Calculated properties

Task: estimate the r2SCAN+U result for BaCo(AsO4)2 in R-3.
Answer: magnetization M 0.00 Bohr magnetons per atom

Task: estimate the r2SCAN result for FrTlCuF6 in Imma.
Answer: magnetization M 0.00 Bohr magnetons per atom